Simulation summary

| Crystal | Symmetry | Case | Functional | Remark | Result |
|---|---|---|---|---|---|
| Pb$_2$AlNbO$_6$ | P4/mmm | - | HSE06 | - | calculated smallest direct gap 1.812 eV |
| ScAuCo$_4$ | F-43m | - | r2SCAN+rVV10 | - | net moment 1.06 μB/atom |
| TiFe$_2$Co$_2$Au | Imm2 | +1% biaxial strain in the (001) plane | EAM (force field) | - | volume 13.3 Å³/atom |
| RuCoNiAl$_3$ | P4mm | -2% biaxial strain in the (110) plane | HSE03 | - | volume 11.8 Å³/atom |
| germanium(IV) sulfide | I-42d | +2.4% uniaxial strain along [110] | MACE-MPA-0 (machine-learned potential) | without LO-TO splitting | top optical phonon 352 cm-1 |
| Na$_4$SiCN$_4$ | C2/m | - | r2SCAN | doubtful | hole mass (harmonic mean over directions) 2.180 m_e |
| CaLaSbTe | R3m | - | r2SCAN | - | mean electron mass 0.31 m_e |
| IrGe$_2$ | Fm-3m | on the lattice of IrSn2 | r2SCAN+rVV10 | - | density of states within about 0.2 eV of the Fermi level 0.469 states/eV per atom; mean Fermi velocity 6.737 10⁵ m/s; Drude plasma energy (mean over directions) 5.425 eV; resistivity times mean free path, ρλ (mean over directions) 13.01 10⁻¹⁶ Ω m² |